Relaxed structures from a DFT study of Au on Ga's site at the Ga core of the Lomer edge dislocation in GaAs (F-43m)

They can include metastable forms and reference structures, such as a clean host or a free molecule. Learned potentials proposed many of the starting structures, and made any amorphous part.

The defect in the dipole's cell (As280AuGa279, charge -2), relaxed in r2SCAN:
560
Lattice="19.9079 -20.1493 -2.0116 19.9108 20.1493 1.9971 0 0 16.0337" pbc="T T T"
Ga 19.951 -17.999 -0.008
As 22.047 -16.562 -0.01
As 18.089 -16.491 -0.006
Ga 24.435 -12.28 -0.01
Ga 20.455 -12.24 -0.007
Ga 16.552 -12.147 -0.007
Ga 12.636 -11.989 -0.005
As 26.502 -10.876 -0.01
As 18.538 -10.758 -0.007
As 22.463 -10.804 -0.008
As 10.616 -10.686 -0.004
As 14.642 -10.685 -0.005
Ga 8.623 -6.708 -0.003
Ga 12.653 -6.694 -0.005
Ga 16.516 -6.554 -0.006
Ga 20.367 -6.467 -0.008
Ga 24.382 -6.452 -0.009
Ga 28.479 -6.383 -0.01
Ga 32.559 -6.386 -0.012
As 10.628 -5.425 -0.004
As 6.736 -5.23 -0.002
As 14.52 -5.209 -0.005
As 18.366 -5.027 -0.007
As 22.318 -5.02 -0.009
As 26.363 -4.971 -0.007
As 34.68 -4.975 -0.015
As 30.52 -4.87 -0.011
Ga 12.748 -1.526 -0.004
Ga 8.869 -1.441 -0.003
Ga 5.509 -0.822 -0.002
Ga 1.532 -0.739 0
Au 15.204 -0.675 -0.001
Ga 19.587 -0.716 -0.008
Ga 23.701 -0.69 -0.006
Ga 37.316 -0.696 -0.016
Ga 27.78 -0.625 -0.011
Ga 33.257 -0.627 -0.011
As 16.134 -2.203 1.934
As 19.556 -19.4 1.995
Ga 18.31 -15.083 1.998
Ga 22.261 -15.138 1.995
As 20.341 -13.66 1.997
As 24.344 -13.733 1.995
As 16.478 -13.523 1.997
Ga 18.542 -9.362 1.996
Ga 22.466 -9.357 1.996
Ga 26.499 -9.387 1.994
Ga 30.52 -9.392 1.995
Ga 10.624 -9.345 1.999
Ga 14.643 -9.342 2.002
As 8.607 -8.032 2.007
As 12.633 -8.031 2.002
As 16.588 -7.938 1.996
As 20.48 -7.901 1.994
As 24.468 -7.917 1.995
As 28.502 -7.88 1.994
Ga 10.653 -4.09 1.971
Ga 6.827 -3.883 2.009
Ga 18.136 -3.624 2.018
Ga 22.115 -3.58 1.992
Ga 26.222 -3.509 1.995
Ga 34.814 -3.515 1.989
Ga 30.519 -3.366 1.992
As 5.128 -2.211 2.01
As 20.03 -2.147 1.985
As 24.051 -2.115 1.995
As 36.989 -2.116 1.988
As 28.213 -2.01 1.993
As 32.827 -2.011 1.993
Ga 4.063 2.114 2.013
Ga 17.171 2.065 1.953
Ga 21.174 2.144 1.99
Ga 25.098 2.213 1.994
Ga 35.949 2.213 1.992
Ga 28.785 2.668 1.996
Ga 32.258 2.666 1.989
As 10.567 3.196 2.038
As 6.245 3.485 2.006
As 14.971 3.465 2
As 19.078 3.578 2.002
As 23.043 3.65 1.994
As 26.761 3.925 1.995
As 34.283 3.923 1.99
As 30.523 4.265 1.993
Ga 8.592 7.746 2.005
Ga 12.623 7.727 2.004
Ga 16.701 7.856 1.997
Ga 20.687 7.906 1.996
Ga 24.589 8.002 1.996
Ga 28.509 8.159 1.994
As 10.613 9.253 2.002
As 14.628 9.259 2.001
As 18.676 9.342 1.996
As 22.605 9.396 1.997
As 26.501 9.464 1.995
Ga 24.637 13.582 1.995
Ga 16.747 13.685 1.999
Ga 20.762 13.674 1.997
As 18.817 15.125 1.998
As 22.785 15.113 1.996
Ga 14.495 -3.902 2.062
As 8.834 -2.559 2.086
As 12.482 -2.603 2.1
Ga 8.212 1.968 2.055
Ga 12.949 2.005 2.079
Ga 19.953 -17.999 3.999
As 22.05 -16.564 3.997
As 18.09 -16.492 4.002
Ga 24.435 -12.279 3.999
Ga 20.456 -12.24 4.001
Ga 16.552 -12.149 4.002
Ga 12.634 -11.99 4.004
As 26.501 -10.873 4.001
As 18.538 -10.758 4
As 22.463 -10.804 4
As 10.615 -10.684 4.004
As 14.641 -10.688 4.004
Ga 8.642 -6.686 4.008
Ga 12.61 -6.7 4.013
Ga 16.535 -6.593 4.018
Ga 20.385 -6.484 4.006
Ga 24.386 -6.453 3.998
Ga 28.481 -6.382 3.997
Ga 32.561 -6.385 3.996
As 10.627 -5.374 4.009
As 14.528 -5.279 4.041
As 6.735 -5.232 4.017
As 18.378 -5.056 4.007
As 22.322 -5.021 3.996
As 26.365 -4.971 4
As 34.681 -4.974 3.993
As 30.521 -4.869 3.996
Ga 11.869 -1.197 4.032
Ga 15.74 -0.9 3.961
Ga 5.555 -0.811 4.016
Ga 1.54 -0.735 4.01
Ga 19.686 -0.745 3.989
Ga 23.724 -0.695 3.999
Ga 37.317 -0.695 3.992
Ga 27.786 -0.626 3.997
Ga 33.257 -0.627 3.997
As 7.752 0.546 4.018
As 13.524 0.539 3.989
As 3.684 0.704 4.01
As 17.551 0.694 3.99
As 21.58 0.746 3.999
As 25.604 0.837 3.998
As 35.445 0.84 3.996
As 29.276 1.332 4
As 31.767 1.33 3.994
Ga 10.585 4.696 4.038
Ga 6.404 4.93 4.014
Ga 14.826 4.911 3.996
Ga 18.878 5.003 3.999
Ga 22.829 5.06 3.998
Ga 26.673 5.296 3.999
Ga 34.375 5.295 3.995
Ga 30.525 5.564 3.997
As 12.646 6.226 4.011
As 8.563 6.253 4.019
As 16.791 6.411 4.005
As 20.799 6.489 4.002
As 24.658 6.627 4
As 28.514 6.827 3.998
As 32.536 6.827 3.996
Ga 14.633 10.749 4.005
Ga 18.672 10.787 4.001
Ga 22.605 10.789 4.001
Ga 26.511 10.804 4.001
As 16.667 12.224 4.003
As 24.565 12.215 4
As 12.634 12.266 4.005
As 20.665 12.251 4.001
Ga 22.976 16.522 4.002
Ga 19.005 16.556 4.003
As 21.097 18.007 4.003
Ga 9.439 -1.175 4.053
As 19.557 -19.4 6.003
Ga 18.311 -15.085 6.006
Ga 22.265 -15.14 6.001
As 20.345 -13.664 6.003
As 24.349 -13.737 6.001
As 16.479 -13.526 6.005
Ga 18.548 -9.375 6.011
Ga 22.472 -9.363 6.006
Ga 26.497 -9.382 6.001
Ga 30.522 -9.389 6.001
Ga 10.615 -9.35 6.013
Ga 14.634 -9.346 6.01
As 8.61 -8.023 6.013
As 12.622 -8.037 6.016
As 16.592 -7.958 6.018
As 20.484 -7.911 6.007
As 24.468 -7.915 6.003
As 28.504 -7.878 6.001
Ga 10.633 -4.027 6.009
Ga 6.852 -3.852 6.013
Ga 14.418 -3.873 6.011
Ga 18.179 -3.642 6.008
Ga 22.132 -3.592 6.002
Ga 26.227 -3.512 6.004
Ga 34.814 -3.514 5.998
Ga 30.521 -3.366 6.001
As 8.807 -2.509 6.011
As 12.462 -2.521 6.009
As 5.125 -2.209 6.014
As 16.135 -2.225 6.015
As 20.051 -2.146 6.001
As 24.059 -2.116 6.005
As 36.988 -2.115 5.996
As 28.216 -2.01 6.002
As 32.827 -2.01 6.001
Ga 8.206 1.939 6.022
Ga 13.07 1.901 6.001
Ga 4.065 2.109 6.015
Ga 17.182 2.087 5.996
Ga 21.188 2.143 6.003
Ga 25.103 2.212 6.002
Ga 35.95 2.213 6
Ga 28.787 2.668 6.004
Ga 32.259 2.665 5.998
As 10.616 3.124 6.009
As 6.249 3.476 6.012
As 14.995 3.471 6.005
As 19.093 3.583 6.006
As 23.05 3.654 6.004
As 26.764 3.926 6.003
As 34.284 3.923 5.998
As 30.525 4.265 6.001
Ga 8.591 7.749 6.02
Ga 12.629 7.729 6.012
Ga 16.704 7.862 6.008
Ga 20.689 7.908 6.005
Ga 24.59 8.002 6.005
Ga 28.51 8.159 6.002
As 10.615 9.253 6.012
As 14.631 9.263 6.012
As 18.679 9.344 6.006
As 22.607 9.399 6.006
As 26.501 9.463 6.006
Ga 24.64 13.583 6.005
Ga 16.748 13.687 6.007
Ga 20.764 13.676 6.005
As 18.818 15.126 6.007
As 22.786 15.113 6.007
Ga 19.953 -17.999 8.007
As 22.049 -16.563 8.006
As 18.091 -16.493 8.011
Ga 24.439 -12.283 8.004
Ga 16.551 -12.153 8.01
Ga 20.461 -12.25 8.009
Ga 12.632 -11.995 8.012
As 26.502 -10.874 8
As 18.543 -10.772 8.009
As 22.467 -10.81 8.008
As 10.611 -10.694 8.013
As 14.638 -10.693 8.012
Ga 8.641 -6.675 8.014
Ga 12.608 -6.683 8.012
Ga 16.513 -6.573 8.011
Ga 20.385 -6.485 8.009
Ga 24.388 -6.457 8.008
Ga 28.482 -6.383 8.006
Ga 32.561 -6.385 8.005
As 10.625 -5.364 8.013
As 6.737 -5.219 8.014
As 14.512 -5.236 8.012
As 18.373 -5.053 8.01
As 22.324 -5.024 8.008
As 26.366 -4.972 8.009
As 34.681 -4.974 8.002
As 30.522 -4.87 8.006
Ga 9.422 -1.225 8.013
Ga 11.859 -1.24 8.013
Ga 5.565 -0.807 8.015
Ga 15.702 -0.838 8.011
Ga 1.543 -0.734 8.017
Ga 19.695 -0.747 8.01
Ga 23.729 -0.697 8.011
Ga 37.318 -0.695 8.001
Ga 27.789 -0.626 8.006
Ga 33.258 -0.627 8.006
As 7.766 0.538 8.014
As 13.499 0.528 8.012
As 3.686 0.703 8.017
As 17.559 0.697 8.01
As 21.584 0.746 8.011
As 25.606 0.837 8.008
As 35.446 0.84 8.005
As 29.277 1.332 8.009
As 31.768 1.33 8.003
Ga 10.614 4.648 8.013
Ga 6.411 4.926 8.014
Ga 14.827 4.91 8.012
Ga 18.879 5.002 8.012
Ga 22.831 5.061 8.009
Ga 26.673 5.295 8.008
Ga 34.375 5.293 8.002
Ga 30.525 5.563 8.005
As 8.582 6.23 8.013
As 12.649 6.219 8.013
As 16.793 6.409 8.013
As 20.799 6.489 8.009
As 24.659 6.628 8.01
As 28.513 6.826 8.005
As 32.535 6.825 8.004
Ga 14.635 10.753 8.014
Ga 18.675 10.79 8.01
Ga 22.608 10.792 8.01
Ga 26.515 10.811 8.008
As 16.669 12.227 8.011
As 24.567 12.218 8.011
As 12.635 12.269 8.013
As 20.667 12.253 8.01
Ga 22.979 16.53 8.01
Ga 19.005 16.559 8.012
As 21.095 18.008 8.011
As 19.556 -19.4 10.011
Ga 18.31 -15.085 10.015
Ga 22.263 -15.14 10.01
As 20.343 -13.663 10.016
As 24.345 -13.734 10.009
As 16.478 -13.526 10.015
Ga 18.549 -9.375 10.008
Ga 22.473 -9.364 10.011
Ga 26.501 -9.388 10.008
Ga 30.521 -9.392 10.008
Ga 10.615 -9.349 10.013
Ga 14.634 -9.346 10.013
As 8.61 -8.023 10.015
As 12.622 -8.036 10.009
As 16.592 -7.958 10.004
As 20.485 -7.912 10.01
As 24.471 -7.919 10.012
As 28.504 -7.88 10.009
Ga 10.633 -4.027 10.018
Ga 6.852 -3.851 10.016
Ga 14.418 -3.874 10.014
Ga 18.179 -3.642 10.012
Ga 22.133 -3.592 10.014
Ga 26.228 -3.512 10.014
Ga 34.813 -3.514 10.007
Ga 30.521 -3.366 10.01
As 8.807 -2.509 10.016
As 12.462 -2.521 10.017
As 5.125 -2.208 10.015
As 16.135 -2.225 10.007
As 20.051 -2.146 10.018
As 24.059 -2.116 10.016
As 36.988 -2.115 10.005
As 28.217 -2.01 10.011
As 32.827 -2.01 10.01
Ga 8.206 1.94 10.006
Ga 13.07 1.901 10.024
Ga 4.064 2.11 10.018
Ga 17.182 2.087 10.025
Ga 21.188 2.143 10.019
Ga 25.103 2.212 10.013
Ga 35.95 2.213 10.009
Ga 28.787 2.668 10.014
Ga 32.26 2.666 10.007
As 10.616 3.124 10.017
As 6.249 3.477 10.017
As 14.994 3.471 10.018
As 19.093 3.583 10.018
As 23.05 3.653 10.013
As 26.764 3.926 10.013
As 34.284 3.923 10.008
As 30.525 4.266 10.01
Ga 8.592 7.748 10.007
Ga 12.629 7.729 10.014
Ga 16.704 7.862 10.017
Ga 20.689 7.908 10.014
Ga 24.59 8.004 10.014
Ga 28.505 8.154 10.011
As 10.616 9.252 10.014
As 14.631 9.263 10.016
As 18.679 9.345 10.013
As 22.607 9.399 10.013
As 26.502 9.466 10.012
Ga 24.647 13.593 10.013
Ga 16.748 13.687 10.016
Ga 20.766 13.677 10.014
As 18.818 15.126 10.016
As 22.787 15.115 10.013
Ga 19.951 -17.999 12.015
As 22.048 -16.563 12.015
As 18.089 -16.492 12.02
Ga 24.435 -12.281 12.014
Ga 20.456 -12.241 12.019
Ga 16.552 -12.149 12.017
Ga 12.634 -11.99 12.021
As 26.502 -10.876 12.013
As 18.538 -10.758 12.019
As 22.464 -10.805 12.019
As 10.615 -10.684 12.022
As 14.641 -10.688 12.019
Ga 8.643 -6.686 12.02
Ga 12.611 -6.699 12.011
Ga 16.535 -6.593 12.004
Ga 20.386 -6.485 12.012
Ga 24.387 -6.455 12.017
Ga 28.481 -6.383 12.014
Ga 32.56 -6.386 12.013
As 10.628 -5.374 12.018
As 14.529 -5.279 11.984
As 6.736 -5.231 12.012
As 18.379 -5.057 12.012
As 22.323 -5.022 12.02
As 26.366 -4.972 12.019
As 34.681 -4.975 12.01
As 30.521 -4.87 12.014
Ga 9.439 -1.175 11.974
Ga 11.87 -1.198 11.994
Ga 5.555 -0.811 12.013
Ga 1.54 -0.735 12.024
Ga 19.686 -0.745 12.03
Ga 23.724 -0.695 12.022
Ga 37.317 -0.695 12.009
Ga 27.787 -0.626 12.015
Ga 33.257 -0.627 12.014
As 7.752 0.546 12.01
As 13.524 0.539 12.035
As 3.684 0.704 12.023
As 17.551 0.694 12.029
As 21.58 0.746 12.023
As 25.604 0.837 12.017
As 35.445 0.84 12.013
As 29.276 1.332 12.018
As 31.767 1.33 12.012
Ga 10.585 4.696 11.989
Ga 6.404 4.929 12.015
Ga 14.826 4.911 12.027
Ga 18.878 5.003 12.025
Ga 22.829 5.06 12.019
Ga 26.672 5.295 12.019
Ga 34.374 5.293 12.013
Ga 30.524 5.563 12.015
As 12.646 6.226 12.015
As 8.563 6.253 12.008
As 16.791 6.411 12.02
As 20.798 6.49 12.017
As 24.658 6.627 12.017
As 28.512 6.825 12.017
As 32.535 6.825 12.015
Ga 14.633 10.749 12.022
Ga 18.673 10.787 12.019
Ga 22.607 10.792 12.018
Ga 26.515 10.812 12.015
As 16.668 12.225 12.02
As 24.566 12.218 12.014
As 12.634 12.267 12.021
As 20.666 12.252 12.018
Ga 22.979 16.53 12.016
Ga 19.005 16.559 12.02
As 21.095 18.008 12.018
Ga 15.741 -0.901 12.062
As 8.835 -2.558 13.942
As 12.484 -2.603 13.926
Ga 12.95 2.004 13.945
As 19.554 -19.399 14.02
Ga 18.31 -15.083 14.023
Ga 22.262 -15.138 14.019
As 20.342 -13.66 14.023
As 24.345 -13.735 14.019
As 16.478 -13.523 14.022
Ga 18.542 -9.362 14.023
Ga 22.466 -9.357 14.022
Ga 26.499 -9.388 14.018
Ga 30.52 -9.392 14.018
Ga 10.624 -9.345 14.027
Ga 14.643 -9.342 14.021
As 8.607 -8.032 14.021
As 12.633 -8.031 14.022
As 16.588 -7.938 14.026
As 20.48 -7.901 14.023
As 24.469 -7.918 14.021
As 28.502 -7.88 14.019
Ga 6.828 -3.882 14.02
Ga 14.497 -3.901 13.962
Ga 18.136 -3.624 14
Ga 22.116 -3.58 14.023
Ga 26.222 -3.51 14.023
Ga 34.814 -3.515 14.015
Ga 30.519 -3.366 14.019
As 5.129 -2.21 14.019
As 20.031 -2.147 14.034
As 24.052 -2.115 14.026
As 36.989 -2.116 14.013
As 28.213 -2.01 14.02
As 32.827 -2.011 14.018
Ga 8.212 1.968 13.974
Ga 4.064 2.113 14.021
Ga 21.174 2.145 14.031
Ga 25.097 2.212 14.022
Ga 35.949 2.213 14.017
Ga 28.785 2.668 14.022
Ga 32.258 2.665 14.016
As 10.567 3.195 13.988
As 6.245 3.485 14.024
As 14.971 3.466 14.023
As 19.078 3.578 14.022
As 23.043 3.65 14.023
As 26.76 3.924 14.022
As 34.283 3.922 14.017
As 30.523 4.265 14.019
Ga 8.593 7.745 14.021
Ga 12.623 7.727 14.022
Ga 16.701 7.857 14.028
Ga 20.687 7.906 14.023
Ga 24.589 8.002 14.021
Ga 28.509 8.159 14.02
As 10.613 9.253 14.024
As 14.628 9.259 14.026
As 18.676 9.342 14.023
As 22.605 9.397 14.022
As 26.501 9.463 14.017
Ga 24.64 13.584 14.02
Ga 16.747 13.686 14.024
Ga 20.764 13.675 14.022
As 18.818 15.125 14.023
As 22.786 15.113 14.018
Ga 10.654 -4.089 14.055
As 16.136 -2.202 14.091
Ga 17.171 2.065 14.067
As 7.737 0.63 16.031
As 17.402 0.623 16.027
As 3.669 0.718 16.034
As 21.535 0.729 16.027
As 13.101 0.784 16.029
As 25.591 0.833 16.025
As 35.445 0.84 16.022
As 29.273 1.331 16.026
As 31.766 1.329 16.02
Ga 10.59 4.684 16.03
Ga 6.407 4.929 16.032
Ga 14.808 4.903 16.028
Ga 18.876 4.995 16.029
Ga 22.828 5.061 16.025
Ga 26.672 5.296 16.025
Ga 34.375 5.295 16.02
Ga 30.525 5.564 16.023
As 8.567 6.246 16.03
As 12.639 6.226 16.029
As 16.784 6.4 16.029
As 20.794 6.487 16.026
As 24.657 6.627 16.025
As 28.513 6.827 16.024
As 32.535 6.827 16.022
Ga 14.632 10.748 16.03
Ga 18.672 10.787 16.027
Ga 22.605 10.789 16.026
Ga 26.511 10.804 16.022
As 16.667 12.224 16.028
As 24.565 12.215 16.024
As 12.633 12.266 16.03
As 20.665 12.251 16.026
Ga 22.976 16.522 16.023
Ga 19.005 16.556 16.028
As 21.097 18.007 16.025
